{"compound": "wurtzite GaN", "space_group": "P63mc, No. 186", "system": "Au substitutional on Ga (Au_{Ga}), charge state -1, total spin 1/2, approximate point group C3v", "method": "DD-PBE0 on HSE06 geometries", "combined contribution of all gold atoms to the net spin magnetisation [electrons]": 0.41, "combined contribution of all gallium atoms to the net spin magnetisation [electrons]": 0.02, "combined contribution of all nitrogen atoms to the net spin magnetisation [electrons]": 0.57}
{"compound": "diamond cubic Si", "space_group": "Fd-3m", "system": "Au on Si's site next to In on Si's site, charge 0, spin 1, about C3v symmetry", "method": "r2SCAN on HSE06 geometries", "remark": "the ground state is unsure", "combined contribution of all gold atoms to the net spin magnetisation [electrons]": 0.28, "combined contribution of all indium atoms to the net spin magnetisation [electrons]": 0.02, "combined contribution of all silicon atoms to the net spin magnetisation [electrons]": 1.70}